Computed values

| compound | case | method | remark | result |
|---|---|---|---|---|
| amorphous In-Zn oxide (In:Zn = 2:1) | In atom (bonded to 6 O at 2.07 to 2.46 Å), defect-free, quenched sample 6 | r²SCAN | such values missed their lab check, which had only other elements; a learned potential made the glass | ¹¹⁵In quadrupole coupling C_Q (eQV_zz/h) 230 MHz; EFG asymmetry parameter η 0.84 |
| amorphous In-Zn oxide (In:Zn = 5:1) | In atom (bonded to 5 O at 2.11 to 2.17 Å), defect-free, quenched sample 7 | HSE06 on r2SCAN geometries | such values missed their lab check, which had only other elements; a learned potential made the glass | ¹¹⁵In quadrupole coupling C_Q (eQV_zz/h) 199 MHz |
| indium zinc oxide (amorphous, 1 In per 1 Zn) | In atom (bonded to 5 O and 1 H; to 6 O without the defect; 2.01 Å from the defect) at an O vacancy holding two H (charge +2; as one H on metal and a hydroxyl; the missing O was bonded to 2 In and 2 Zn; nearest metals Zn at 1.9 Å, In at 2.1 Å, Zn at 2.6 Å, In at 3.0 Å and In at 3.6 Å) | r²SCAN | such values missed their lab check, which had only other elements; a learned potential made the glass | ¹¹⁵In quadrupole coupling C_Q (eQV_zz/h) -150 MHz; EFG asymmetry parameter η 0.81 |
| non-crystalline In–Ga–Zn oxide with [In]:[Ga]:[Zn] = 3:2:1 | In atom (bonded to 5 O; 2.50 Å from the defect) at interstitial H (charge -1; as a hydroxyl; nearest metals In at 2.4 Å, Zn at 2.4 Å, In at 2.5 Å, Ga at 2.6 Å and In at 3.1 Å) | HSE06 on r2SCAN geometries | such values missed their lab check, which had only other elements; a learned potential made the glass; metals trap two of the electrons, and in HSE06 such forms are almost never as stable as charge +1 | ¹¹⁵In quadrupole coupling C_Q (eQV_zz/h) 106 MHz |
| indium gallium oxide (amorphous, 1 In per 2 Ga) | In atom (bonded to 6 O at 2.05 to 2.30 Å), pristine, quenched model 6 | r²SCAN | such values missed their lab check, which had only other elements; a learned potential made the glass | ¹¹⁵In quadrupole coupling C_Q (eQV_zz/h) -201 MHz; EFG asymmetry parameter η 0.24 |
| indium gallium oxide (amorphous, 2 In per 1 Ga) | In atom (bonded to 5 O; to 6 O without the defect; 2.35 Å from the defect) at an O vacancy holding one H (charge -1; as H on metal; the missing O was bonded to 2 In and 1 Ga; nearest metals Ga at 1.9 Å, In at 2.1 Å, In at 2.3 Å, In at 3.2 Å and Ga at 3.3 Å) | HSE06 on r2SCAN geometries | such values missed their lab check, which had only other elements; a learned potential made the glass; metals trap two of the electrons, and in HSE06 such forms are almost never as stable as charge +1 | ¹¹⁵In quadrupole coupling C_Q (eQV_zz/h) 198 MHz |
| non-crystalline In–Ga–Zn oxide with [In]:[Ga]:[Zn] = 2:1:2 | In atom (with a share of the trapped electrons; neighbours O at 2.06, 2.22, 2.22 and 2.25 Å; nearest metal In at 2.84 Å; 2.06 Å from the defect) at an O vacancy with one H 2.9 Å away (charge -1; as H on metal; the missing O was bonded to 2 Ga and 1 Zn; the metals nearest to the vacant site are In at 2.1 Å, In at 2.1 Å, Zn at 2.2 Å, Zn at 3.3 Å and Ga at 3.4 Å) | r²SCAN | such values missed their lab check, which had only other elements; a learned potential made the glass; it may ionize in a larger cell; metals trap two of the electrons, and in HSE06 such forms are almost never as stable as charge +1; includes a lasting rearrangement of the glass | ¹¹⁵In quadrupole coupling C_Q (eQV_zz/h) -192 MHz; EFG asymmetry parameter η 0.39 |
| non-crystalline In–Ga–Zn oxide with [In]:[Ga]:[Zn] = 4:1:1 | In atom (with a share of the trapped electrons; neighbours O at 2.15, 2.16, 2.21, 2.21 and 2.32 Å; nearest metal In at 2.96 Å; 2.12 Å from the defect) at an O vacancy (charge 0; the missing O was bonded to 4 In; nearest metals In at 1.8 Å, In at 2.1 Å, In at 2.2 Å, In at 2.8 Å and In at 3.5 Å) | r²SCAN | such values missed their lab check, which had only other elements; a learned potential made the glass; includes a lasting rearrangement of the glass | ¹¹⁵In quadrupole coupling C_Q (eQV_zz/h) -204 MHz; EFG asymmetry parameter η 0.25 |
| non-crystalline In–Ga–Zn oxide with [In]:[Ga]:[Zn] = 2:3:1 | In atom (bonded to 7 O at 2.12 to 2.52 Å), pristine, quenched model 8 | HSE06 on r2SCAN geometries | such values missed their lab check, which had only other elements; a learned potential made the glass | ¹¹⁵In quadrupole coupling C_Q (eQV_zz/h) 152 MHz |
| amorphous In2O3 | In atom (with a share of the trapped electrons; neighbours O at 2.09, 2.14, 2.14 and 2.28 Å; nearest metal In at 3.08 Å; 1.81 Å from the defect) at an O vacancy with one H 3.8 Å away (charge -1; as H on metal; the missing O was bonded to 3 In; the metals nearest to the vacant site are In at 1.8 Å, In at 1.9 Å, In at 2.2 Å, In at 3.5 Å and In at 3.5 Å) | r²SCAN | such values missed their lab check, which had only other elements; a learned potential made the glass; it may ionize in a larger cell; metals trap two of the electrons, and in HSE06 such forms are almost never as stable as charge +1 | ¹¹⁵In quadrupole coupling C_Q (eQV_zz/h) -219 MHz; EFG asymmetry parameter η 0.82 |
| non-crystalline In–Ga–Zn oxide with [In]:[Ga]:[Zn] = 5:1:6 | In atom (bonded to 5 O; 3.90 Å from the defect) at an O vacancy holding two H (charge 0; as one H on metal and a hydroxyl; the missing O was bonded to 2 In and 1 Ga; nearest metals Ga at 1.9 Å, In at 2.3 Å, In at 2.5 Å, Zn at 3.2 Å and Zn at 3.8 Å) | HSE06 on r2SCAN geometries | such values missed their lab check, which had only other elements; a learned potential made the glass; it may ionize in a larger cell; the sign means little, as η is near 1 | ¹¹⁵In quadrupole coupling C_Q (eQV_zz/h) -426 MHz |
| indium gallium oxide (amorphous, 3 In per 1 Ga) | In atom (with a share of the trapped electrons; neighbours O at 2.08, 2.11, 2.13 and 2.28 Å; nearest metal In at 2.94 Å; 1.83 Å from the defect) at an O vacancy (charge 0; the missing O was bonded to 3 In; nearest metals In at 1.6 Å, In at 1.8 Å, In at 2.3 Å, Ga at 3.6 Å and In at 3.8 Å) | LAK on r2SCAN geometries | such values missed their lab check, which had only other elements; a learned potential made the glass; the sign means little, as η is near 1 | ¹¹⁵In quadrupole coupling C_Q (eQV_zz/h) -131 MHz; EFG asymmetry parameter η 0.82 |
| non-crystalline In–Ga–Zn oxide with [In]:[Ga]:[Zn] = 1:3:2 | In atom (bonded to 6 O; 3.89 Å from the defect) at an O vacancy holding one H (charge -1; as H on metal; the missing O was bonded to 2 Ga and 2 Zn; nearest metals Ga at 1.8 Å, Zn at 2.2 Å, Ga at 2.4 Å, Zn at 3.3 Å and Ga at 3.6 Å) | LAK on r2SCAN geometries | such values missed their lab check, which had only other elements; a learned potential made the glass; metals trap two of the electrons, and in HSE06 such forms are almost never as stable as charge +1 | ¹¹⁵In quadrupole coupling C_Q (eQV_zz/h) 222 MHz |
| non-crystalline In–Ga–Zn oxide with [In]:[Ga]:[Zn] = 3:1:1 | In atom (bonded to 5 O; 3.77 Å from the defect) at an O vacancy with one H 2.1 Å away (charge -1; as H on metal; the missing O was bonded to 1 In and 3 Zn; the metals nearest to the vacant site are Zn at 1.6 Å, Zn at 1.9 Å, In at 2.0 Å, Zn at 2.7 Å and Zn at 3.3 Å) | LAK on r2SCAN geometries | such values missed their lab check, which had only other elements; a learned potential made the glass; it may ionize in a larger cell; metals trap two of the electrons, and in HSE06 such forms are almost never as stable as charge +1 | ¹¹⁵In quadrupole coupling C_Q (eQV_zz/h) 217 MHz |
| non-crystalline In–Ga–Zn oxide with [In]:[Ga]:[Zn] = 1:4:1 | In atom (with a share of the trapped electrons; neighbours O at 2.19, 2.22, 2.23, 2.37 and 2.49 Å; nearest metal Zn at 2.61 Å; 3.01 Å from the defect) at interstitial H (charge -1; as a hydroxyl; nearest metals Ga at 2.2 Å, Ga at 2.7 Å, Ga at 2.7 Å, Ga at 2.8 Å and In at 3.0 Å) | LAK on r2SCAN geometries | such values missed their lab check, which had only other elements; a learned potential made the glass; metals trap two of the electrons, and in HSE06 such forms are almost never as stable as charge +1; includes a lasting rearrangement of the glass | ¹¹⁵In quadrupole coupling C_Q (eQV_zz/h) -335 MHz; EFG asymmetry parameter η 0.44 |
| indium gallium oxide (amorphous, 1 In per 5 Ga) | In atom (neighbours O at 2.11, 2.14, 2.16, 2.24, 2.34 and 2.36 Å; nearest metal Ga at 3.14 Å; 3.28 Å from the defect) at interstitial H (charge +1; as a hydroxyl; nearest metals Ga at 2.3 Å, Ga at 2.5 Å, In at 2.8 Å, Ga at 2.8 Å and In at 3.3 Å) | r²SCAN | such values missed their lab check, which had only other elements; a learned potential made the glass; includes a lasting rearrangement of the glass | ¹¹⁵In quadrupole coupling C_Q (eQV_zz/h) 248 MHz; EFG asymmetry parameter η 0.76 |
| indium gallium oxide (amorphous, 1 In per 1 Ga) | In atom (bonded to 5 O; to 6 O without the defect; 3.77 Å from the defect) at an O vacancy with one H 3.3 Å away (charge -1; as H on metal; the missing O was bonded to 1 In and 2 Ga; the metals nearest to the vacant site are In at 1.5 Å, Ga at 1.7 Å, Ga at 2.7 Å, Ga at 3.5 Å and In at 3.7 Å) | HSE06 on r2SCAN geometries | such values missed their lab check, which had only other elements; a learned potential made the glass; metals trap two of the electrons, and in HSE06 such forms are almost never as stable as charge +1; the sign means little, as η is near 1 | ¹¹⁵In quadrupole coupling C_Q (eQV_zz/h) -243 MHz |
| indium zinc oxide (amorphous, 1 In per 2 Zn) | In atom (bonded to 6 O at 2.10 to 2.28 Å), pristine, quenched model 5 | HSE06 on r2SCAN geometries | such values missed their lab check, which had only other elements; a learned potential made the glass; the sign means little, as η is near 1 | ¹¹⁵In quadrupole coupling C_Q (eQV_zz/h) 118 MHz |